First-principles data

Within HSEsol, the (111) face of scandium gallium nitride (Sc6Ga2N) [Fm-3m, #225] (5.0-Å-thick slab) is found to have a vacuum work function of 4.08 eV. Within GGA-PBEsol, a (001) thin film of NbNi3 intermetallic (approx. thickness 14 Å, Ta instead of the outermost Nb) is found to have a vacuum work function of 4.47 eV. Within r²SCAN, the (001) face of copper zirconium telluride (Cu2ZrTe3) [C2/m, #12] (14.3-Å-thick slab) is found to have a vacuum work function of 4.24 eV. Within DFT-LDA, the (100) face of MgNiIn intermetallic [Pnma, #62] (8.5-Å-thick slab) is found to have a vacuum work function of 4.05 eV. Within GGA-PBEsol, the (010) face of Ta11Nb intermetallic [Cmmm, #65] (13.9-Å-thick slab) is found to have a vacuum work function of 4.83 eV. A (11-20) thin film of yttrium iridium oxide (YIr2O6) (approximately 10 Å thick, indexed in the ordered unit cell, with S on the outermost O sites) was studied in DFT-LDA, where its vacuum work function equals 5.69 eV. A 2D sheet of Ni5AsTe2 [I4/mmm, #139] (3L) was studied in optB88-vdW, where its vacuum work function equals 4.26 eV. Within r²SCAN, the (101) surface of RhAu4 [I4/m] (10.2 Å film) is found to have a vacuum work function of 5.31 eV. Within HSE12s, the (10-10) face of zirconium tantalum aluminum carbide (ZrTaAlC) [P6_3mc, #186] (10.9-Å-thick slab) is found to have a vacuum work function of 3.96 eV. The (11-20) face of LaAu2ZnAl2 intermetallic [P-3m1, #164] (4.4-Å-thick slab) was studied in r²SCAN+SOC, where its vacuum work function equals 4.17 eV. A sheet of NbAsSe5 [P21/m] (1 layer) was studied in v2-sregTM, where its vacuum work function equals 4.77 eV. Within DFT-LDA, the (100) surface of Rh3In [Pmmn] (4.5 Å film) is found to have a vacuum work function of 5.09 eV.